First-principles data

We ran r2SCAN+rVV10 on TaCl5 on an aminated monoclinic HfO2(001) slab with 3.8 bridging NH2 and 3.8 bridging OH per nm² (molecular adsorption, coverage 0.95 nm⁻²) (remark: partly dissociated, with a bond stretched by over 18%; the surface is metastable, as it has a lower form) and found that its deformation energy of the surface is 2.40 eV, its deformation energy of the adsorbate is 3.79 eV, its interaction energy of the deformed adsorbate and surface is -8.16 eV, its nonlocal dispersion term of the adsorption energy is -0.74 eV, its zero-point energy change on adsorption is 0.03 eV and its highest harmonic wavenumber of the adsorbate is 414 cm-1.